## Cu2InAlSe3S in P1
r2SCAN results
relative mass loss Δm/m0 for the first Se removal step: 14.7 %